DFT results

Formula  Symmetry  Theory  Total magnetic moment per atom [μB/atom]
V4In2O9  C2/m  PBE+U  0.27
FeLaTe3  Pm-3m  SCAN  0.64
Cu3Au-type Pd3Mn  -  PBEsol  1.10
Sn6Re6Gd  P6/mmm  PBE+U  0.54